Computed values

DFT (PBEsol) gives InGaScAlO6 in Cm (+1.2% biaxial strain in the (001) plane) a mean electron effective mass of 0.33 m_e.

WC gives Ta2Ag in I4/mcm (on the lattice of Ta2Ni) a density of states within about 0.2 eV of the Fermi level of 0.630 states/eV per atom.

PET-OMat-S (machine-learned potential) gives FeCo2Ni in Pmm2 a lowest optical phonon at the zone centre (negative if imaginary) of 132.5 cm⁻¹.

r2SCAN meta-GGA predicts that NbMoAl6 in P4/mmm (at 16 GPa) has a density of states within about 0.2 eV of the Fermi level of 0.363 states/eV per atom.

DFT (PBE) predicts that Zr2W3Ti3Si8 in Pmm2 (+1.5% uniaxial strain along [001]) has a density of states within about 0.4 eV of the Fermi level of 0.586 states/eV per atom.

DFT (PBEsol) gives Hf2GeSiO8 in I-4 a mean electron effective mass of 1.17 m_e.

HSE03 predicts that BaFe2PbO6 in P4/mmm has a net magnetic moment of 0.80 μB/atom.

r2SCAN meta-GGA gives KZn4As3 in P4/mmm a formation energy of -0.39 eV/atom.

r2SCAN meta-GGA gives W6AlSiC4 in P-6m2 (on the lattice of Ti6AlSiC4) a density of states within about 0.4 eV of the Fermi level of 0.594 states/eV per atom.

GFN1-xTB (tight binding) gives β-tin Si in I41/amd a bulk modulus of 120 GPa. When Si (Fd-3m) is measured, the bulk modulus is 98 GPa (isothermal).

r2SCAN meta-GGA predicts that Sn6SiC5 in Cm has a density of states within about 0.4 eV of the Fermi level of 0.234 states/eV per atom.

MACE-MPA-0 (machine-learned potential) gives VMoN2 in R-3m a formation energy of -0.60 eV/atom.

GLLB-SC gives monoclinic hafnium oxide in P21/c (at 6 GPa) a mean electron effective mass of 1.31 m_e.

PBE+U gives AgNiMnO4 in Imma a net magnetic moment of 0.57 μB/atom.

CHGNet 0.3.0 (machine-learned potential) predicts that NbGe in F-43m has a volume of 25.5 Å³/atom.

r2SCAN meta-GGA predicts that periclase (magnesium oxide) (+2% biaxial strain in the (001) plane) has a mean electron effective mass of 0.36 m_e.

DFT (PBE) gives Ti3SiO4 in Imm2 a density of states within about 0.2 eV of the Fermi level of 0.433 states/eV per atom.

DFT (PBE) predicts that Mg3Cd3SeTe5 in P3m1 (+4.5% shear strain between [11-20] and [1-100]) has a mean electron effective mass of 0.12 m_e.

CHGNet 0.3.0 (machine-learned potential) predicts that L12 PtNi3 (on the lattice of PtCu3) (remark: without LO-TO splitting) has a highest zone-center phonon frequency of 192 cm-1.

DFT (PBE) gives Sr3HfTi2O9 in P4/mmm (at 8 GPa) a volume of 12.4 Å³/atom.

r2SCAN meta-GGA gives LiCoMoO4 in P4122 a largest spin moment on one atom of 2.550 μB.

DFT (PBEsol) predicts that Y2InGaS6 in P-6m2 has a volume of 23.2 Å³/atom.

PET-MAD-S 1.6 (machine-learned potential) gives Sn3N4 (tin nitride) in P31c a volume of 17.0 Å³/atom.

RPBE predicts that IrPtSi2 in P21/m (+0.75% biaxial strain in the (100) plane) has a calculated band gap of 0.00 eV.